{"compound": "gas-phase reaction Zr(MeCp)2Me(OMe) + HF → Zr(MeCp)2MeF + MeOH", "method": "r2SCAN-D4//PBE0-D3(BJ)", "remark": "not checked against measurements; the reactants first form a complex; the barrier from the reactants' complex may be much higher", "one-step barrier height in enthalpy at 298 K with respect to the free reactants [kJ/mol]": -38.1}
{"compound": "bare Ru(0001)", "system": "reaction [C5H14NSi]* + HfCp2Cl2 → Cl* + [C5H14NSi]Hf(C5H5)2Cl* (HfCp2Cl2 = dichlorobis(cyclopentadienyl)hafnium) at a full inhibitor layer of (dimethylamino)trimethylsilane (bound by SiMe3(NMe2) → SiC5H14N* + ½ H2; 1.9 per nm²), 1.57 nm² cell", "method": "r2SCAN+rVV10", "remark": "not checked against measurements; an unconfirmed saddle", "apparent activation energy relative to the separated reactants [eV]": 0.88, "surface reaction barrier starting from the adsorbed state [eV]": 1.46}